First-principles data

- zinc platinum oxide Zn2PtO4 (space group Imma), Imma configuration, 46% heteroatomic pairs: DFT (r2SCAN) energy relative to the Cmmm order 206.7 meV/atom
- magnesium cadmium oxide MgCd3O4 (space group Cmmm), ordered, space group Imma: SevenNet-0 (machine-learned potential) energy relative to the Cmmm order 0.000 meV/atom
- HfTi2Zn2Al2 (space group C2/m): hybrid DFT (HSE06) (remark: doubtful: it includes the strain energy of another functional's geometry) energy relative to the Cmmm order -4.049 meV/atom
- Ga2SbAs (space group Ima2): hybrid DFT (HSE06) (remark: doubtful: it includes the strain energy of another functional's geometry) energy relative to the Cmmm order 16.46 meV/atom
- Pb4SSeTe2 (space group P2/m): PET-OMat-S (machine-learned potential) energy relative to the Cmmm order -36.33 meV/atom
- Na2PbI4 (space group Imma), Imma order with 62% unlike pairs: MS2 (remark: doubtful: it includes the strain energy of another functional's geometry) energy relative to the Cmmm order 47.77 meV/atom
- lithium magnesium iodide Li2MgI4 (space group P2/m): DFT (r2SCAN) energy relative to the Cmmm order 54.29 meV/atom
- Zr4C2NO (space group P-1): BEEF-vdW (remark: doubtful: it includes the strain energy of another functional's geometry) energy relative to the Cmmm order -11.54 meV/atom
- Ca2SiTe4 (space group Imma), Imma configuration, 46% heteroatomic pairs: MACE-MPA-0 (machine-learned potential) energy relative to the Cmmm order 126.5 meV/atom
- GaTaO4 (space group P-421m): r2SCAN+D3(BJ) (remark: doubtful: it includes the strain energy of another functional's geometry) energy relative to the Cmmm order 2.063 meV/atom
- Mn2IrO4 (space group P2/m): MACE-MPA-0 (machine-learned potential) energy relative to the Cmmm order 157.3 meV/atom
- manganese tin tantalum oxide MnSn2TaO8 (space group Immm): hybrid DFT (HSE06) (remark: doubtful: it includes the strain energy of another functional's geometry) energy relative to the Cmmm order 9.202 meV/atom
- TaMo6Cr (space group Cm): HSE12s (remark: doubtful: it includes the strain energy of another functional's geometry) energy relative to the Cmmm order -10.01 meV/atom
- Pb2CdSnTe4 (space group Imma), Imma order with 62% unlike pairs: DFT (LDA) (remark: doubtful: it includes the strain energy of another functional's geometry) energy relative to the Cmmm order -15.12 meV/atom
- CsRbF4 (space group P4/mmm): r2SCAN+SOC (remark: doubtful: it includes the strain energy of another functional's geometry) energy relative to the Cmmm order -0.537 meV/atom